LAK on r2SCAN geometries gives an O atom (neighbours Ga at 1.87 Å (which has 4 O), Zn at 1.98 Å (4 O), In at 2.14 Å (5 O), Ga at 2.20 Å (5 O); 2.88 Å from the defect) at an O vacancy with one H 2.5 Å away (charge 0; as H on metal; the missing O was bonded to 3 In; the metals nearest to the vacant site are In at 2.1 Å, In at 2.1 Å, In at 2.2 Å, Zn at 2.9 Å and Ga at 3.5 Å) in amorphous InGaZnO4 (cooled at 3 K/ps) (remark: not checked against measurements; a learned potential made the glass; it may ionize in a larger cell; this form is never the stable one in HSE06) an isotropic ¹⁷O hyperfine coupling of -40.2 MHz, a principal ¹⁷O hyperfine value (smallest in size) of -34.4 MHz, a principal ¹⁷O hyperfine value (middle in size) of -34.6 MHz and a principal ¹⁷O hyperfine value (largest in size) of -51.7 MHz.